DFT results

## trigonal Sn2Hf4C3Ge3 (P3m1)
PBEsol results
average DOS within approximately ±0.4 eV of the Fermi level: 0.448 states/eV per atom